Simulation summary

With rev-vdW-DF2, we obtain for Cu(dmap) adsorbed on Al/Cu-terminated θ-CuAl2(101) (dmap: 1-dimethylamino-2-propoxide) a Cu-N bond length within the adsorbate of 2.14 Å and a longest C-N bond length within the adsorbate of 1.49 Å.